According to Boltzmann equation in r2SCAN+U, Mg3VO4 (space group Cmmm) (temperature: 300, grain: 20) (remark: without scattering by spins) has an average lattice thermal conductivity at 300 K from the Boltzmann transport equation with r2SCAN+U of 31.09 W m-1 K-1, a lattice thermal conductivity along the least conductive direction at 300 K (BTE, r2SCAN+U) of 27.68 W m-1 K-1, a κ_L,max/κ_L,min at 300 K from the r²SCAN+U phonon BTE of 1.26 and an average κ_lat (r2SCAN+U, 300 K, grain size 20 nm) of 10.8 W m-1 K-1.